DFT results

formula; symmetry; system; theory; remark; result
CsIO3; R3m; (11-20) surface, ending in O over CsIO, from the bulk band edges; r²SCAN; -; CBM depth below vacuum 2.87 eV
La3CuO2S3; Pnma, orthorhombic; Co atom occupying a Cu lattice site; r2SCAN with HSE06 band edges; further charges may be stable; "ε(+1/0) − E_v 1.05 eV; donor ionization energy (+1/0) 0.78 eV"
LaPdSbO6; P-31c, trigonal; (10-10) face, half a layer of La2O4 termination above PdSb, from the bulk band edges; r²SCAN; -; ionization energy 6.14 eV
Cu2Ga2Te3Se; C2; (001) surface, ending in Cu over Te, from the bulk band edges; HSE; -; ionization energy 5.17 eV
YAlF6; Fm-3m; interstitial F; r2SCAN with HSE06 band edges; -; "0–0 transition energy for electron capture starting from charge state 0 6.58 eV; lattice relaxation energy for electron capture by the 0 charge state 2.75 eV; mean phonon energy E_ph for capture of an electron by the 0 charge state 55 meV; lower-bound Huang-Rhys factor for capture of an electron by the defect with charge 0 50.3; classical barrier for nonradiative electron capture in the 0 charge state 1.34 eV; emission peak energy for radiative electron capture in charge state 0 3.83 eV"
tetragonal SrZrO3; -; Al atom occupying a Zr lattice site; HSE; The perfect crystal gains by a distortion that a defect or a carrier set off in another calculation, so it is probably unstable at 0 K, and these numbers are for the undistorted form; "ε(+2/+1) − E_v 0.81 eV; E_c − ε(+2/+1) 4.41 eV; ε(+1/-1) − E_v 1.22 eV; E_c − ε(+1/-1) 4.01 eV"
tusionite (MnSn(BO3)2); -; (01-12) face, half a layer of B2O2 termination above 2 O, from the bulk band edges; r2SCAN+U; -; CBM depth below vacuum 3.99 eV
Sb2AsS2; C2/m, monoclinic; vacant As site; HSE; -; "ε(+1/0) − E_v 0.64 eV; donor ionization energy (+1/0) 0.00 eV"
Ti2FeSi2; C2/m, monoclinic; -; r²SCAN; -; E_form -0.65 eV/atom
Cr2GaC; P6_3/mmc, hexagonal; neutral vacant Cr site, Cr-rich chemical potentials; r²SCAN; -; E_form 2.24 eV
Cu2Al2TeSe3; C2, monoclinic; (110) face, Te termination above Al, from the bulk band edges; HSE; -; CBM depth below vacuum 3.69 eV
Zr4Pd2O; Fd-3m, cubic; neutral vacant Pd site, Pd-rich chemical potentials; r²SCAN; -; E_form 2.20 eV
enargite-type Cu3PS4; -; interstitial Cu (Cu_i) diffusion, ion charge: 1, path: the easiest; r2SCAN on a learned potential's paths; -; activation energy for migration 0.17 eV
ThRu2Si2; I4/mmm; dilute Mo solute; r²SCAN; it replaces Ru; "solution enthalpy at the solid solubility limit 0.64 eV; solute relaxation volume 3.1 Å³ per solute atom"
alpha-Ga4GeO8; -; Ga interstitial, optimal growth conditions for forming the defect; r2SCAN with HSE06 band edges; further charges may be stable; E_form (E_F at midgap) 0.45 eV
alpha-LaB3O6; -; C atom occupying an O lattice site, Wyckoff site 8f, x = 0.1, y = 0.31, z = 0.99, optimal growth conditions for forming this defect; r2SCAN with HSE06 band edges; -; "defect formation energy at the valence band maximum (q = +4) -4.74 eV; defect formation energy at the valence band maximum (q = +3) -2.93 eV; defect formation energy at the valence band maximum (q = +2) -1.85 eV; defect formation energy at the valence band maximum (q = +1) 1.00 eV; defect formation energy at the valence band maximum (q = -1) 7.23 eV; defect formation energy at the valence band maximum (q = -2) 11.29 eV"
beta-Si3N4; P63/m; vacancy of N next to a vacancy of Si; r²SCAN; -; "ε(+2/+1) − E_v -0.23 eV; ε(+1/0) − E_v 0.43 eV; acceptor ionization energy (0/-1) 1.01 eV; ε(-1/-3) − E_v 1.66 eV"
bismuthinite (Bi2S3); Pnma, orthorhombic; Zr atom occupying a Bi lattice site, Wyckoff position 4c at (0.01, 0.25, 0.17); r2SCAN+rVV10 with HSE06 band edges; further charges may be stable; free-to-bound emission linewidth at 300 K (electron capture in charge state +2) 0.27 eV
Ir4Ge5; P-4c2, tetragonal; (100) face, Ge termination above Ge and Ge, from the bulk band edges; r²SCAN; -; ionization energy 4.65 eV
AgCd2GaSe4; I-42m; self-trapped hole; r2SCAN+rVV10; no self-trapped carrier was found; trapping energy 0.00 eV
HfO2; Pca2_1, orthorhombic; Al atom occupying a Hf lattice site paired with a Ta atom occupying a Hf lattice site; HSE; shallow levels aren't counted; q_max (most positive stable charge) 2 e
Sr8PtSi2O14; C2; (100) surface, ending in O over O and Sr; r²SCAN; -; γ_surf 1.01 J/m²
Sc2MoO6; P4_2/mnm, tetragonal; (100) face, O termination above 2 O, from the bulk band edges; r²SCAN; -; CBM depth below vacuum 5.59 eV
c-In2O3; -; Zn atom occupying an In lattice site paired with an interstitial F atom; PBE0; Zn_In–F_i can rearrange into a lower defect; ε(-1/-2) − E_v 2.07 eV
Cs5Cd2Tl11; Amm2, orthorhombic; (001) face, Tl termination above Tl, 2 Tl, 2 Tl (out of CsTl2) and 2 Cd; r²SCAN; -; WF 3.57 eV
ZrO2; Pca2_1, orthorhombic; Ba atom occupying a Zr lattice site; HSE; -; "ε(0/-2) − E_v 1.62 eV; E_c − ε(0/-2) 3.88 eV"
TeSe; P1, triclinic; O atom occupying a Se lattice site, 1a position (0.5, 0.22, 0.17), optimal growth conditions for forming this defect; r2SCAN+rVV10 with HSE06 band edges; further charges may be stable; E_form (E_F at midgap) 1.22 eV
BaCoTeO6; C2, monoclinic; (001) face, half a layer of Ba termination above 3 O; r2SCAN+U; -; γ_surf 0.90 J/m²
LuTaO4; I4_1/a, tetragonal; Lu antisite on the Ta site; r2SCAN with HSE06 band edges; further charges may be stable; free-to-bound emission linewidth at 300 K (electron capture in charge state -1) 0.64 eV
InCrF6; C2/m; -; HSE; -; calculated single-layer band gap 5.28 eV
CdGaAsS; R3m, rhombohedral; vacant As site; r2SCAN with HSE06 band edges; further charges may be stable; "number of unpaired electrons in the +3 charge state 0.00; number of unpaired electrons in the +1 charge state 0.00; number of unpaired electrons in the 0 charge state 1; number of unpaired electrons in the -1 charge state 0.00"
beta′-AgZn; Pm-3m; (100) surface, ending in Ag over Zn; r²SCAN; -; WF 4.17 eV